ordered Ge1.5Si1.5C (R3m) was studied in optB88-vdW, where its density of states within about 0.2 eV of the Fermi level equals 0.141 states/eV per atom.

Within HSEsol, Na2PdS2 (Cmc21) is found to have an electron effective mass of 0.63 electron masses.